r2SCAN+rVV10 with HSE06 band edges run on hexagonal CdS(10-10) grown on orthorhombic BaTiO3(100) finished: valence offset (film less substrate) = 1.61 eV, conduction offset (film less substrate) = 0.29 eV
r2SCAN+rVV10 with HSE06 band edges run on Ca2Ga2O5(010) grown on ferroelectric orthorhombic ZrO2(110) finished: valence offset (film less substrate) = 0.28 eV, conduction offset (film less substrate) = -1.22 eV
r2SCAN+rVV10 with HSE06 band edges run on K2O(110) grown on HgCdTe2(001) [zincblende (100)] finished: valence offset (film less substrate) = -0.16 eV, conduction offset (film less substrate) = 2.62 eV
r2SCAN+rVV10 with HSE06 band edges run on RuTe2(100) grown on KBr(100) finished: valence offset (film less substrate) = 1.56 eV, conduction offset (film less substrate) = -3.26 eV
r2SCAN+rVV10 with HSE06 band edges run on GaF3(10-14) grown on orthorhombic BaTiO3(010) finished: valence offset (film less substrate) = -3.62 eV, conduction offset (film less substrate) = 0.62 eV
r2SCAN+rVV10 with HSE06 band edges run on NiWO4(120) grown on cubic ZrO2(110) finished: valence offset (film less substrate) = 0.18 eV, conduction offset (film less substrate) = -0.93 eV
r2SCAN+rVV10 with HSE06 band edges run on P42/m La2Pd2O5(110) on Pnma LaRhO3(110) finished: valence offset (film less substrate) = -0.76 eV, conduction offset (film less substrate) = -0.05 eV
r2SCAN+rVV10 with HSE06 band edges run on F-43m InP(110) on I-42d CuInSe2(110) finished: valence offset (film less substrate) = -0.18 eV